{"compound": "Cl-doped α-Ga2O3 (R-3c) with 2.08% of the O sites substituted (1.3×10²¹ cm⁻³)", "system": "neutral dopants arranged periodically, fixed undoped r2SCAN cell, without spin-orbit interaction", "method": "HSE06 on r²SCAN geometries", "remark": "this method missed its lab check", "theoretical change in E_g with doping (host-like valence edge to host-like conduction edge) [eV]": -0.093}
{"compound": "Mg-substituted GaAlAs2 (P-4m2, 6.25% of Al atoms replaced, dopant density 6.8×10²⁰ cm⁻³)", "system": "ordered alloy, neutral dopants in a periodic supercell, undoped r2SCAN lattice parameters, without SOC", "method": "LAK on r²SCAN geometries", "remark": "the same calculation in HSE06 missed its lab check", "theoretical change in E_g with doping (host-like valence edge to host-like conduction edge) [eV]": -0.034}
{"compound": "InAlP2 (P-4m2) with C on 12.5% of the In sites (1.4×10²¹ cm⁻³)", "system": "ordered alloy, periodic array of neutral dopants, at the undoped r2SCAN lattice, site symmetry m, no spin-orbit coupling", "method": "HSE06 on r²SCAN geometries", "remark": "not checked against measurements; another form is close in energy, and other methods may prefer it; other states lie between the host-like edges", "theoretical change in E_g with doping (host-like valence edge to host-like conduction edge) [eV]": -0.012, "theoretical occupied–unoccupied gap of the doped cell on the sampled k-grid [eV]": 0.989}
{"compound": "InGaZnO4 (R3m) with Lu on 6.25% of the In sites (7.7×10²⁰ cm⁻³)", "system": "crystal with Ga and Zn in separate layers, periodic array of neutral dopants, at the undoped r2SCAN lattice, no spin-orbit coupling", "method": "TASK on r²SCAN geometries", "remark": "the same calculation in HSE06 missed its lab check", "theoretical change in E_g with doping (host-like valence edge to host-like conduction edge) [eV]": 0.069}
{"compound": "Zn2SnO4 (P4122) with Mo at 6.25% of the Sn positions and a dopant density of 7.7×10^20 cm^-3", "system": "neutral dopants arranged periodically, fixed undoped r2SCAN cell, without spin-orbit interaction", "method": "TASK on r²SCAN geometries", "remark": "not checked against measurements; other states lie between the host-like edges", "theoretical change in E_g with doping (host-like valence edge to host-like conduction edge) [eV]": 0.088}
{"compound": "Mo-site-doped 2H-MoS2 (P63/mmc) with an atomic ratio Ti/(Mo + Ti) of 2% (3.7×10²⁰ cm⁻³)", "system": "ordered uncharged dopants in a bulk layered crystal, r2SCAN+rVV10-optimized lattice of the undoped material, spin-orbit effects ignored", "method": "r²SCAN on r²SCAN+rVV10 geometries", "remark": "not checked against measurements; its carriers just fill a band of the ordered array, and might be free in a random alloy", "theoretical change in E_g with doping (host-like valence edge to host-like conduction edge) [eV]": -0.071}
{"compound": "Sn-substituted InAlP2 (P-4m2, 6.25% of Al atoms replaced, dopant density 6.8×10²⁰ cm⁻³)", "system": "ordered alloy, neutral dopants in a periodic supercell, undoped r2SCAN lattice parameters, without SOC", "method": "r2SCAN", "remark": "not checked against measurements; its carriers are neither clearly free nor bound", "theoretical change in E_g with doping (host-like valence edge to host-like conduction edge) [eV]": -0.007}
{"compound": "β-Ga2O3 (C2/m) with Re on 8.33% of the Ga sites (3.2×10²¹ cm⁻³)", "system": "periodic array of neutral dopants, site beside 6 O, at the undoped r2SCAN lattice, no spin-orbit coupling", "method": "r2SCAN", "remark": "the same calculation in HSE06 missed its lab check; dopant states pin the Fermi level, so the carrier count is an estimate", "theoretical change in E_g with doping (host-like valence edge to host-like conduction edge) [eV]": 0.266}